Q: What does PBEsol on HSE06 geometries give for v_Ge–v_Ge in diamond-cubic germanium (Fd-3m) (at the measured lattice, charge -3, spin 1/2, about C1 symmetry, nucleus: Ge with 3 Ge at 2.49 to 2.52 Å, with the most spin) (remark: probably depends on the cell's size; sensitive to the k-mesh; rough, as it's sensitive to the k-mesh; the isotropic part lacks core polarization)?
A: The a_iso(⁷³Ge) is -96.2 MHz and the ⁷³Ge axial hyperfine parameter b (defined by A∥ = a + 2b) is -2.63 MHz.

Task: estimate the DD-PBE0 on HSE06 geometries result for v_Si in zinc-blende Si0.5Ge0.5 (F-43m) (an ordered alloy, charge +1, spin 1/2, about C3v symmetry, nucleus: Ge with 4 Si at 2.40 to 2.41 Å, 4.0 Å from the atom with the most spin, mean of 3 alike) (remark: sensitive to the k-mesh; the isotropic part lacks core polarization).
Answer: a_iso(⁷³Ge) -8.57 MHz and ⁷³Ge axial hyperfine parameter b (defined by A∥ = a + 2b) -2.12 MHz

Task: estimate the r2SCAN on HSE06 geometries result for N_O in rutile germanium oxide (charge +2, spin 1/2, about C1 symmetry, nucleus: Ge with 6 O at 1.81 to 1.98 Å, 2.72 Å from the atom with the most spin) (remark: this charge is never the stable one; the isotropic part lacks core polarization).
Answer: a_iso(⁷³Ge) -14.1 MHz and ⁷³Ge axial hyperfine parameter b (defined by A∥ = a + 2b) -1.03 MHz